Simulation summary

[r2SCAN] S substituting for Al at the metastable form of the coincidence interface of Al-terminated θ-CuAl2(001) with Ta-terminated WC-type TaN(0001), most stable site, one solute atom per 1.08 nm², matched at 3:15 surface cells, rotated by 15°, TaN strained by 0.1% and -3.7% (remark: an idealized interface, with no sites tried inside the TaN; the clean interface may be only metastable): nearest Ta neighbor distance of the S solute = 2.43 Å, nearest Al neighbor distance of the S solute = 2.85 Å, nearest N neighbor distance of the S solute = 3.24 Å, Bader partial charge of the S impurity atom = -1.25 e, atomic volume of the S solute (Voronoi) = 18.3 Å3